chalcopyrite CuAlSe2 [I-42d]
functional: r2SCAN
net magnetization: 0.00 μB/atom

CaGeTe2 [P4/mmm]
functional: HSE06
net magnetization: 0.00 μB/atom

ThBC [P4_122]
functional: r2SCAN
net magnetization: 0.00 μB/atom

Cd2TeSe [R3m]
functional: r2SCAN
net magnetization: 0.00 μB/atom

SrErCd4 [P6/mmm]
functional: r2SCAN
remark: 4f moments left out
net magnetization: 0.00 μB/atom

Hf9W4As [P6_3/mmc]
functional: r2SCAN
net magnetization: 0.00 μB/atom

SrGa4O7 [C2/c]
functional: HSE06
net magnetization: 0.00 μB/atom

O'3-NaNiO2 [C2/m]
functional: HSE06
net magnetization: 0.00 μB/atom

cubic BAs [F-43m]
functional: r2SCAN
net magnetization: 0.00 μB/atom

BaGa2SiSe6 [P1]
functional: r2SCANh
net magnetization: 0.00 μB/atom

Y2Te4O11 [C2/c]
functional: r2SCANh
net magnetization: 0.00 μB/atom

Sc4SbTe4 [I4/m]
functional: r2SCAN+rVV10
net magnetization: 0.00 μB/atom

LiYMo2O8 [P-1]
functional: HSE06
net magnetization: 0.00 μB/atom

TaV4H4 [I4/m]
functional: r2SCAN+rVV10
net magnetization: 0.00 μB/atom

Sr2Sc2Sn2O [I4/mmm]
functional: r2SCAN+rVV10
net magnetization: 0.00 μB/atom

Ba3Au2Sn3 [Cmcm]
functional: r2SCAN
net magnetization: 0.00 μB/atom